First-principles data

Compound, Case, Method, Remark, Result
α-cristobalite SiO2 (101) with silanol number αOH = 4.9 nm⁻² (single silanols), "O atom (in C5H15N2O3Sn; bonded to O and Sn) of the adsorbed product of the step O-SnMe(NMe2)2* + O3 → O-Sn(NMe2)2(OOOMe)* (earlier: SnMe(NMe2)3 binds at O-H and loses NMe2 as HNMe2), surface coverage 0.61 nm⁻²", HSE06 ΔSCF on r²SCAN+rVV10 geometries, "not checked against measurements; the product may have lower forms; less sure, as electrons probably drifted into a level that the hole pulls down", O 1s binding energy shift relative to O bonded to O in gas-phase O3 -3.38 eV
reaction SiH3CH3* → CH3* + SiH3* on Si-terminated CoSi2(111) precovered with 1.8 PF3 per nm², supercell area of 1.12 nm², optB88-vdW//rev-vdW-DF2, the same calculation in rev-vdW-DF2 missed its lab check on clean surfaces' barriers, "activation energy from the adsorbed reactant 1.74 eV; ETS − E(separately adsorbed products) 2.21 eV; transition-state energy referenced to the vapor-phase reactant 1.31 eV; ETS(covered) − ETS(clean), both relative to the gas phase -0.14 eV"